DFT results

Compound & System & Theory & Remark & Energy of the transition state relative to the neutral passivated site alone and an electron at the conduction edge of Si [eV] & Energy of the final state relative to the neutral passivated site alone and an electron at the conduction edge of Si [eV] \\
\hline
SiO2 layer on Si(001) (model no. 3) & Si dangling bond (backed by three Si, a model of the Pb1 centre) near the interface, 1.0 Å into the Si from interface 1, total charge -1, reaction: Si-H → bare Si + H in a nearby bond & HISS & one path at one site in one model; the bonds that change differ from those named; the same calculation in HSE06 missed its lab check & 2.66 & 2.39 \\